First-principles data

At the r2SCANh level, cubic gallium nitride (-2.4% biaxial strain in the (001) plane, other dimensions held) shows a theoretical direct band gap of 3.147 eV. As measured, unstrained GaN (zincblende, F-43m) has a band gap of 3.23 eV (direct, modulated photoreflectance).
At the LMBJ level, hafnium diselenide (R-3m, rhombohedral) (at 1 GPa) shows a theoretical Eg of 0.95 eV. In experiments on HfSe2 (P-3m1) at ambient pressure, the band gap is 1.13 eV.
At the HISS level, YPd2Zn (Fm-3m) shows an average volume per atom of 18.0 Å³ per atom.
At the HSE level, BaLaIr2Ge2 (P4mm, tetragonal) (remark: doubtful: it relaxed to a cell whose proportions differ from the given one's by over 8%) shows an enthalpy of formation of -0.79 eV atom⁻¹.
According to GGA-PBEsol, Zn2Hf2BiSb (Imma, orthorhombic) has an average volume per atom of 21.1 Å³ per atom.
At the MN12-SX level, Ba2CaSeO6 (Fm-3m, cubic) shows a theoretical direct band gap of 4.643 eV.
At the PET-MAD-S 1.6+D3(BJ) (machine-learned potential) level, HgAlSI (P3m1, trigonal) shows a lowest zone-center optical phonon frequency (negative if imaginary) of 17.56 1/cm.
According to r2SCAN+D3(BJ)-ATM, Sr2TiSnO6 (C2/m, monoclinic) has an average volume per atom of 12.5 Å³ per atom.
According to DFT-LDA, Ta3Ti3N4 (P4mm) has a density of states N(E) averaged over approximately EF ± 0.2 eV of 0.493 states/eV per atom.
According to PET-MAD-S 1.6+D3(BJ) (machine-learned potential), Na3LuF6 (R3) has a Voigt–Reuss–Hill shear modulus of 20.97 GPa, an E_VRH of 55.40 GPa, a single-crystal elastic constant C11 of 84.95 GPa, a single-crystal elastic constant C12 of 46.34 GPa, a single-crystal elastic constant C13 of 36.70 GPa and a single-crystal elastic constant C33 of 63.52 GPa.
According to HSE, rock salt tantalum carbide (-1% biaxial strain in the (110) plane) (remark: without LO-TO splitting) has an ω_max(Γ) of 605 1/cm.
According to HSEsol, TmLa2O4I (P4/mmm, tetragonal) has a largest on-site spin moment of 1.974 Bohr magnetons.
According to r²SCAN, Gd3ZrO (P-4m2) (-1.5% uniaxial strain along [001]) has a magnetic moment of 0.00 Bohr magnetons per atom.
According to DFT-LDA, Tl2AlGaS4 (I-42m, tetragonal) has an enthalpy of formation of -0.76 eV atom⁻¹.
According to r²SCAN, potassium calcium bromide (Cmcm, orthorhombic) has an average volume per atom of 32.4 Å³ per atom.
At the GGA-PBEsol level, Sc9NiPd2 (Immm) shows a bulk modulus B of 73 GPa.